TaNiRhZn (F-43m); r2SCAN; states at the Fermi level: 0.21 per eV per atom
AgMnTeO6 (P-31c); r2SCAN; states at the Fermi level: 0.29 per eV per atom